Calculated properties

At the PET-MAD-S 1.6 (machine-learned potential) level, In3GaTe4 in I422 shows a largest normal-mode wavenumber at the simulation cell's Brillouin-zone center of 184.3 cm⁻¹.

According to DFT (PBEsol), antifluorite lithium sulphide has a largest normal-mode wavenumber at the simulation cell's Brillouin-zone center of 507.1 cm⁻¹.